Computed values

Co1 Pt1 Ta1 Zn1 [F-43m, cubic] by HSE06 (remark: not the ground state) → density of states within about 0.2 eV of the Fermi level 0.058 states/eV per atom, spin polarisation near the Fermi level 97.25 %, largest spin moment on one atom 1.863 μB
ordered SrAuIn₀.₅Ga₂.₅ [C2, monoclinic], constrained to the Sr₂Zn₂InGa₅ lattice by GAM → density of states within about 0.2 eV of the Fermi level 0.402 states/eV per atom
Al6 Ge2 Mn1 [P-62m, hexagonal] by OFR2 → density of states within about 0.2 eV of the Fermi level 0.339 states/eV per atom
Bi2 Cu1 U1 [P4/nmm, tetragonal] by PBEsol (remark: not the ground state) → density of states within about 0.2 eV of the Fermi level 2.154 states/eV per atom, spin polarisation near the Fermi level 85.84 %, shear modulus (Hill average) 31.58 GPa, Young's modulus (Hill average) 83.84 GPa, elastic constant C11 111.8 GPa, elastic constant C12 86.28 GPa
Cu1 Mn2 Se4 [C2/m, monoclinic] by LDA (remark: doubtful: the result may owe much to the strain of another method's geometry) → density of states within about 0.2 eV of the Fermi level 0.719 states/eV per atom, spin polarisation near the Fermi level -5.80 %, largest spin moment on one atom 3.251 μB
Ti4VN4 [I4/m] by LDA → density of states within about 0.2 eV of the Fermi level 0.486 states/eV per atom
Al1 Ca5 Pb4 [P4/mmm, tetragonal], P = 0.5 GPa by LDA → density of states within about 0.2 eV of the Fermi level 0.367 states/eV per atom
As1 Ga1 [P6₃/mmc, hexagonal] by BLYP → density of states within about 0.2 eV of the Fermi level 0.564 states/eV per atom, mean Fermi velocity 7.197 10⁵ m/s
δ-Al3Ni2 [P-3m1], +1.5% shear strain between [1-100] and [11-20] by r2SCAN → density of states within about 0.2 eV of the Fermi level 0.238 states/eV per atom, energy relative to the unstrained cell 0.833 meV/atom, shear stress 1.349 GPa
Co4 Ni1 Pd1 [Amm2, orthorhombic] by SOGGA → density of states within about 0.2 eV of the Fermi level 0.922 states/eV per atom, spin polarisation near the Fermi level -67.83 %, largest spin moment on one atom 1.754 μB
Ag1 Ca2 Cu1 Mn1 O2 S2 [I-4m2, tetragonal] by PBEsol+SOC → density of states within about 0.2 eV of the Fermi level 0.368 states/eV per atom, largest spin moment on one atom 3.520 μB, largest orbital moment on one atom, in size 0.008 μB
Co3 Pd1 [P-6m2, hexagonal] by PBEsol → density of states within about 0.2 eV of the Fermi level 0.990 states/eV per atom, mean Fermi velocity 3.011 10⁵ m/s, spin polarisation near the Fermi level -66.76 %, largest spin moment on one atom 1.720 μB, orbital moment of the most magnetic element 0.086 μB
CrZn [P4/mmm] by MS-PBEl (remark: not the ground state; doubtful) → density of states within about 0.2 eV of the Fermi level 0.693 states/eV per atom, mean Fermi velocity 3.607 10⁵ m/s
Ag2 Al1 Mg1 Sc4 [R-3m, rhombohedral], +2.25% [11-20] uniaxial strain by HSE06 → density of states within about 0.2 eV of the Fermi level 0.466 states/eV per atom
Cd1 Mg2 Se4 Sn1 [Pmm2, orthorhombic] by WC → density of states within about 0.2 eV of the Fermi level 0.085 states/eV per atom
Ag7 Pb3 [C2/m, monoclinic], P = 2.5 GPa by PBEsol → density of states within about 0.2 eV of the Fermi level 0.302 states/eV per atom
Ag1 Cu2 Ir3 [P3m1, trigonal], (10-10) plane strained biaxially by -0.5% by r2SCAN-L → density of states within about 0.2 eV of the Fermi level 0.837 states/eV per atom
Cr2 Ge1 Mo1 [Ama2, orthorhombic], (010) plane strained biaxially by -3% by LDA → density of states within about 0.2 eV of the Fermi level 0.676 states/eV per atom
Pt2Si3 [P63/mmc], +1% uniaxial strain along [11-20] by LAK → density of states within about 0.2 eV of the Fermi level 0.247 states/eV per atom, energy relative to the unstrained cell 0.480 meV/atom, uniaxial stress, positive in tension 1.050 GPa
Mg2Au2AsSb [P3m1] by PBEsol → density of states within about 0.2 eV of the Fermi level 0.222 states/eV per atom
MnP-type IrSi [Pnma], +1.5% biaxial strain in the (001) plane by r2SCAN → density of states within about 0.2 eV of the Fermi level 0.448 states/eV per atom, energy relative to the unstrained cell 7.217 meV/atom, mean in-plane stress, positive in tension 5.342 GPa
Au2 Ca1 La1 Pb2 [P-3m1, trigonal] by HSE06 → density of states within about 0.2 eV of the Fermi level 0.326 states/eV per atom
C3 Ta3 W2 Zr1 [P3m1, trigonal] by LDA → density of states within about 0.2 eV of the Fermi level 0.468 states/eV per atom
Cu4N [Pm-3m], on the lattice of Co4N by r2SCAN+SOC → density of states within about 0.2 eV of the Fermi level 0.294 states/eV per atom
Co1 Mn1 Ru3 [I4mm, tetragonal] by PBEsol (remark: not the ground state) → density of states within about 0.2 eV of the Fermi level 1.228 states/eV per atom, spin polarisation near the Fermi level 2.72 %, largest spin moment on one atom 0.891 μB
N4 Ti1 W1 Zr2 [C2/m, monoclinic], ε_biax = -1.5% in the (100) plane, all other strains zero by r2SCAN → density of states within about 0.2 eV of the Fermi level 0.281 states/eV per atom, mean in-plane stress, positive in tension -10.54 GPa
In1 La2 Ni2 [P4/mbm, tetragonal], (100) plane strained biaxially by +3.6% by r2SCAN → density of states within about 0.2 eV of the Fermi level 0.739 states/eV per atom, energy relative to the unstrained cell 13.92 meV/atom, mean in-plane stress, positive in tension 2.800 GPa
ordered Ba₃Mg₀.₅Hg₀.₅ [I4/mmm, tetragonal] by r2SCAN+SOC → density of states within about 0.2 eV of the Fermi level 1.220 states/eV per atom
ordered Zr₀.₅Ti₀.₅Ir₃ [Fm-3m, cubic], +0.8% [001] uniaxial strain by TM → density of states within about 0.2 eV of the Fermi level 0.717 states/eV per atom, energy relative to the unstrained cell 0.885 meV/atom, uniaxial stress, positive in tension 2.790 GPa
WIrCoCu [F-43m], at 6 GPa by PBEsol+SOC → density of states within about 0.2 eV of the Fermi level 0.638 states/eV per atom, largest spin moment on one atom 0.866 μB, largest orbital moment on one atom, in size 0.028 μB
Fe6 Mn2 Pd1 Pt1 [P4mm, tetragonal] by r2SCAN → density of states within about 0.2 eV of the Fermi level 0.688 states/eV per atom, spin polarisation near the Fermi level -60.49 %, largest spin moment on one atom 3.574 μB
As1 Ga3 P2 [Immm, orthorhombic] by HSE06 → density of states within about 0.2 eV of the Fermi level 0.430 states/eV per atom